Simulation summary

According to DFT (r2SCAN), Cd4SnGe3N8 [P1] has a magnetic moment of 0.00 μB per atom.
At the DFT (r2SCAN) level, MgGe2SeCl4 [P3m1] shows a magnetic moment of 0.00 μB per atom.
According to DFT (r2SCAN), Ca2Al2O5 [Pbam] has a magnetic moment of 0.00 μB per atom.
At the r2SCAN+rVV10 level, CuInSe2 [C2/c] shows a magnetic moment of 0.00 μB per atom.
According to r2SCAN+rVV10, TiWN4H2 [Pm] has a magnetic moment of 0.00 μB per atom.
According to r2SCAN+rVV10, Ag3TeBr [P2_13] has a magnetic moment of 0.00 μB per atom.
At the hybrid DFT (HSE06) level, RaSn2O5 [P-1] shows a magnetic moment of 0.00 μB per atom.
At the DFT (r2SCAN) level, WCo [P6_3/mmc] (remark: the magnetic order is undecided) shows a magnetic moment of 0.00 μB per atom.
At the DFT (r2SCAN) level, Nb31Se4S4 [C2/m] shows a magnetic moment of 0.00 μB per atom.
At the DFT (r2SCAN) level, Cs2NaAcH6 [Fm-3m] shows a magnetic moment of 0.00 μB per atom.
At the DFT (r2SCAN) level, Co9Ge [Cmmm] shows a magnetic moment of 1.58 μB per atom.
At the DFT (r2SCAN) level, ZrAl2 [Fd-3m] shows a magnetic moment of 0.00 μB per atom.
At the DFT (r2SCAN) level, PbBe2(PO4)2 [P2_1/c] shows a magnetic moment of 0.00 μB per atom.
According to SCAN, SiB3 [Imma] has a magnetic moment of 0.00 μB per atom.
According to DFT (r2SCAN), NaZr3N4 [R-3m] has a magnetic moment of 0.00 μB per atom.
According to HSE06+D3, Li2CO3·H2O [C2/c] has a magnetic moment of 0.00 μB per atom.
According to r2SCAN+rVV10, KNbTe2 [R3m] has a magnetic moment of 0.00 μB per atom.
At the r2SCAN+U level, TlBa4Mo5O20 [I4_1/a] shows a magnetic moment of 0.00 μB per atom.
At the HSE06+D3 level, CsGaAlAsTe2 [P2221] shows a magnetic moment of 0.00 μB per atom.
At the DFT (r2SCAN) level, V2Ni2Pt [Immm] shows a magnetic moment of 0.00 μB per atom.
At the r2SCAN+rVV10 level, H2SiCO [Cmc2_1] shows a magnetic moment of 0.00 μB per atom.
According to r2SCAN+rVV10, CdIn2Sn2Se2S6 [Imm2] has a magnetic moment of 0.00 μB per atom.
According to hybrid DFT (HSE06), FeO [C2/c] has a magnetic moment of 0.00 μB per atom.
According to DFT (r2SCAN), CaMg3O4 [R-3m] has a magnetic moment of 0.00 μB per atom.
At the DFT (r2SCAN) level, ScInS3 [Pnma] shows a magnetic moment of 0.00 μB per atom.
At the DFT (r2SCAN) level, NbW2B [Pmmn] shows a magnetic moment of 0.00 μB per atom.
At the DFT (r2SCAN) level, TiZnGa2 [P4/mmm] shows a magnetic moment of 0.00 μB per atom.
At the DFT (LDA) level, CoNi4Zn4Ge2 [Immm] shows a magnetic moment of 0.00 μB per atom.
According to DFT (r2SCAN), Gd4Bi2O9 [P-3m1] has a magnetic moment of 0.00 μB per atom.
According to r2SCAN+rVV10, V2MoRu [Fm-3m] has a magnetic moment of 0.00 μB per atom.
At the DFT (r2SCAN) level, BaLa2W6Si6C3 [P4/mmm] shows a magnetic moment of 0.00 μB per atom.
At the DFT-PBEsol level, Ti4V20W11Ag5 [P4/mmm] shows a magnetic moment of 0.00 μB per atom.